Computed values

| Compound | Case | Method | Remark | Quadrupole coupling C_Q of ¹⁷O [MHz] | Field-gradient asymmetry η |
|---|---|---|---|---|---|
| amorphous InGaZnO4 of low density (5.24 g/cm³) | O atom (bonded to 1 In, 1 Ga and 1 Zn; 3.54 Å from the defect) at an O vacancy holding one H (charge -1; as H on metal; the missing O was bonded to 2 In and 2 Zn; nearest metals Zn at 2.1 Å, In at 2.2 Å, In at 2.3 Å, Zn at 2.3 Å and Ga at 3.4 Å) | r2SCAN meta-GGA | such values missed their lab check; a learned potential made the glass; it may ionize in a larger cell; metals trap two of the electrons, and in HSE06 such forms are almost never as stable as charge +1 | 5.58 | 0.35 |